fluorite PtAl2(110) roughened by 0.5 monolayer of its own atoms on random lattice sites (mean over 2 configurations, 148 Å² surface unit cell) was studied in LAK + Boltzmann transport (remark: the same calculation in r2SCAN missed its lab check on pure metals), where its surface diffuseness 1 − p (0 = fully specular) equals 0.737, its current-direction-averaged slope of film resistivity versus inverse thickness per surface, thick-film limit equals 10.73 μΩ cm nm, its surface-scattering contribution to the resistivity–thickness product per surface, thick-film limit, current along [1-10] equals 9.51 μΩ cm nm and its surface-scattering contribution to the resistivity–thickness product per surface, thick-film limit, current along [001] equals 11.95 μΩ cm nm.